Calculated properties

We ran RPBE//r2SCAN+rVV10 on the etch step (*O)3SiF + HCOOH(g) → (*O)2SiF(OCHO) + *OH (HCOOH breaking the Si-O back bond) on single-silanol-terminated (101) surface of α-cristobalite SiO2 with a hydroxyl density of 4.9 nm⁻² (1.63 nm² surface cell) (remark: not checked against measurements) and found that its E_ads of the reactant (negative if bound) is -0.18 eV, its relative energy of the product (separated reactants = 0) is 1.47 eV and its reaction energy from separated reactants to product at the most favorable site found is 0.73 eV.
We ran r2SCAN+rVV10 on the reaction H2(g) + Cl* → H* + HCl(g) (exchange with a surface group; the two bonds swap partners) at a surface Si atom on Si(110):Cl (1.25 nm² surface cell) (remark: not checked against measurements; includes the strain of a crowded layer) and found that its reactant adsorption energy (negative if bound) is -0.03 eV, its reaction energy after desorption of the gaseous product, relative to the separated reactants is 0.34 eV, its energy of reaction from isolated reactants to adsorbed products, before any product desorbs is 0.12 eV and its energy of desorption of the gaseous product is 0.22 eV.
We ran ωB97M-V//r2SCAN+rVV10 on the reaction Ge2H6(g) + Cl* → GeH3* + GeH3Cl(g) (exchange with a surface group; the two bonds swap partners) at a surface Ge atom next to Si on chlorine-terminated Si(001)-2×1 surface (2.36 nm² surface cell) (remark: not checked against measurements) and found that its reactant adsorption energy (negative if bound) is -0.27 eV, its reaction energy after desorption of the gaseous product, relative to the separated reactants is -0.37 eV and its energy of reaction from isolated reactants to adsorbed products, before any product desorbs is -0.47 eV.
We ran HSE06-D3(BJ)//r2SCAN+rVV10 on the reaction N-H* + Hf(OtBu)4 → N-Hf(OtBu)3* + tBuOH (first ligand exchange) on β-Si3N4(0001) terminated with 6.0 NH2 and 6.0 NH groups per nm² (1.50 nm² surface cell) (remark: not checked against measurements) and found that its reactant adsorption energy (negative if bound) is -1.00 eV, its reaction energy after desorption of the gaseous product, relative to the separated reactants is -0.25 eV, its reaction energy for the lowest-energy site found, between separated reactants and separated products is -0.25 eV, its energy of reaction from isolated reactants to adsorbed products, before any product desorbs is -0.52 eV and its energy of desorption of the gaseous product is 0.27 eV.
When the reaction Al(CH3)3(g) → Al(CH3)2* + CH3* (dissociative adsorption; Al(CH3)2 goes to the As atom and CH3 to the Al atom) at two bonded surface atoms (bare Al and bare As) on clean AlAs(110) surface (1.36 nm² surface cell) is calculated with HSE06-D3(BJ)//r2SCAN+rVV10 (remark: not checked against measurements), the reactant adsorption energy (negative if bound) is -1.82 eV and the product energy referenced to the separated reactants is -1.84 eV.
We ran ωB97M-V//r2SCAN+rVV10 with a CCSD(T) cluster correction on the reaction SiCl2(g) + H* → SiHCl2* (insertion in a surface bond) at a surface Si atom on 4H-polytype SiC(0001) covered by H (0.98 nm² surface cell) (remark: not checked against measurements) and found that its reactant adsorption energy (negative if bound) is -0.27 eV and its product energy referenced to the separated reactants is -1.27 eV.
When the reaction Si2H6(g) → Si2H5* + H* (dissociative adsorption) at the two atoms of one dimer (bare Ge and bare Ge) on Ge(001)-(2×1):H surface, apart from the reacting sites (2.56 nm² surface cell) is calculated with HSE06-D3(BJ)//r2SCAN+rVV10 (remark: not checked against measurements), the reactant adsorption energy (negative if bound) is -0.67 eV and the product energy referenced to the separated reactants is -1.95 eV.
When the etch step CH2F2(g) → CH2F (on 1 O) + F (on 2 Zn) (CH2F2 breaking its C-F bond) on amorphous InGaZnO4 with no adsorbates or capping groups (1.16 nm² surface cell) is calculated with HSE06-D3(BJ)//r2SCAN+rVV10 (remark: not checked against measurements; one patch of a glass that a learned potential made), the E_ads of the reactant (negative if bound) is -0.73 eV and the relative energy of the product (separated reactants = 0) is -1.65 eV.